First-principles data

With HSE06, we obtain for AlB3P2As2 in P3m1 an E_form of -0.14 eV atom⁻¹.
Calculations on MgAg2GeSe4 in I-4 (-0.8% [100] uniaxial strain) with PET-MAD-S 1.6 (machine-learned potential) yield a volume of 25.8 Å³/atom.